Calculated properties

Task: estimate the rSCAN result for rhombohedral CsRb2Ag3AsP (space group R3m, no. 160).
Answer: enthalpy of formation -0.40 eV per atom

Task: estimate the mBEEF result for tetragonal Ti3GaC (space group P4/mbm, no. 127) (remark: doubtful: it includes the strain energy of another functional's geometry).
Answer: enthalpy of formation -0.70 eV per atom

Q: What does PBEsol+DMFT give for orthorhombic IrNi6Cu5 (space group Immm, no. 71)?
A: The calculated band gap is 0.00 eV.

Q: What does HSE06 give for W_{Sc} in tetragonal ScZrRh2 (space group P4/mmm, no. 123) (1 in 8)?
A: The ΔE_sub is 2.79 eV.

Q: What does PBEsol give for Mg3CdIr4Rh4Al4 (space group P-43m)?
A: The ΔE_mix vs. F-43m MgIrRhAl and F-43m CdIrRhAl is 0.329 meV per atom.

Q: What does rVV10 give for a sheet of In4S2Se3Te (space group Pm) (1 layer)?
A: The calculated band gap is 0.20 eV.

Task: estimate the r2SCAN result for Mg_{Li} in 2H-LiTaS2 (space group P6_3/mmc, no. 194) (1 in 8).
Answer: length of lattice vector a 3.345 Å, c lattice constant 12.99 Å, ⟨d_NN⟩ (dopant site, 6-fold coordination) 2.549 Å and volumetric strain based on volume per atom 0.525 %

Q: What does HSE06 give for neutral Ga_{Sb} (site 1 of 2) in triclinic Ga2PSb (space group P1, no. 1) (32-atom cell)?
A: The calculated widest band gap in the vicinity of the Fermi level is 0.497 eV.

Task: estimate the HSE06 result for the (001) orthorhombic Pb2CdS3 surface (space group Cmcm, no. 63) (5.8 Å film).
Answer: surface formation energy 0.08 J/m^2

Q: What does TPSSh give for Si substituting for As (site 3 of 4) in In2AlPAs2 (space group P3m1) (1 in 16)?
A: The calculated HOMO-LUMO gap is 0.000 eV.

Q: What does PBEsol give for GeSeTe (space group I212121)?
A: The median energy of optical transitions is 3.269 eV.

Task: estimate the PET-MAD-S 1.6 (machine-learned potential) result for orthorhombic TiMoGe4 (space group F222, no. 22).
Answer: atomic volume 15.2 Å^3/atom

Task: estimate the PBEsol result for InGaSb2 (space group Pmc21).
Answer: Debye temperature from elastic constants 214.2 K

Q: What does PBEsol give for monoclinic Pd5Te (space group C2/m, no. 12)?
A: The Debye temperature from elastic constants is 252.5 K.

Q: What does MACE-MPA-0 (machine-learned potential) give for WCo8 (space group I4/mmm)?
A: The minimum optical phonon frequency ω_min at the Γ point (imaginary modes negative) is 120.3 cm⁻¹.

Task: estimate the rVV10 result for TaW3S2Se6 (space group Pm).
Answer: near-Fermi-level density of states (DOS, window half-width ≈ 0.4 eV) 0.289 states/eV per atom

Q: What does r2SCAN give for Cu substituting for Ni (site 1 of 3) in Fe3CoPtNi3 (space group Fmmm) (8.33% Cu)?
A: The near-Fermi-level density of states (DOS, window half-width ≈ 0.4 eV) is 0.664 states/eV per atom, the spin polarisation of the electronic states near the Fermi level is -60.08 %, the net spin magnetization integrated over the cell is 50.99 Bohr magnetons and the maximum local spin moment is 3.051 Bohr magnetons.

Q: What does LDA give for the (100) surface of TiV5 (space group Cmmm) (8.6 Å film)?
A: The near-Fermi-level density of states (DOS, window half-width ≈ 0.2 eV) is 1.664 states/eV per atom.

Task: estimate the r2SCAN+D3(BJ)-ATM result for neutral V_{In} (site 2 of 3) in monoclinic ScCu4In3O8 (space group P2/m, no. 10) (32-atom cell).
Answer: net spin magnetization integrated over the cell 3 Bohr magnetons and maximum local spin moment 0.273 Bohr magnetons

Task: estimate the PET-OMat-S (machine-learned potential) result for tetragonal Au2AgZn (space group P4/mmm, no. 123).
Answer: stiffness matrix element C44 40.25 GPa, Poisson's ratio (Hill) 0.404, speed of sound (longitudinal, polycrystalline) 3.195 km s⁻¹, aggregate shear-wave velocity V_S 1.284 km s⁻¹ and Debye temperature from elastic constants 168.3 K

Q: What does TASK give for Sn substituting for Bi in LaBiAl2O6 (space group R3) (1 in 4)?
A: The net spin magnetization integrated over the cell is 0.999 Bohr magnetons and the maximum local spin moment is 0.411 Bohr magnetons.

Q: What does PBEsol give for monoclinic Gd2O3?
A: The maximum local spin moment is 6.776 Bohr magnetons.

Task: estimate the HSE06 result for the (11-20) rhombohedral Al5P2AsSb2 surface (space group R3m, no. 160) (4.1 Å film).
Answer: CBM depth below vacuum 3.52 eV

Q: What does r2SCAN+SOC give for K_{Sr} in orthorhombic Ba2SrGe6 (space group Immm, no. 71) (1 in 4)?
A: The near-Fermi-level density of states (DOS, window half-width ≈ 0.4 eV) is 0.273 states/eV per atom.